Calculated properties

We ran r²SCAN on HSE06 geometries on Y on Al's site next to interstitial N in wurtzite AlN in P63mc (charge 0, spin 1/2, about Cs symmetry, nucleus: N with 1 N at 1.34 Å, 2 Al at 1.79 to 1.91 Å and 1 Y at 2.29 Å, part of the defect and with the most spin, mean of 2 alike) and found that its quadrupolar coupling constant C$_{Q}$ for nitrogen-14 is -4.24 MHz and its ∫(ρ↑ − ρ↓) dV over the atom's Voronoi cell is 0.388 electrons.
We ran r²SCAN on HSE06 geometries on lithium on the gallium site paired with silicon on the gallium site in GaN (charge 0, spin 1/2, about Cs symmetry, nucleus: N with 4 Ga at 1.95 Å, 3.0 Å from the atom with the most spin) and found that its quadrupolar coupling constant C$_{Q}$ for nitrogen-14 is 0.30 MHz and its ∫(ρ↑ − ρ↓) dV over the atom's Voronoi cell is 0.049 electrons.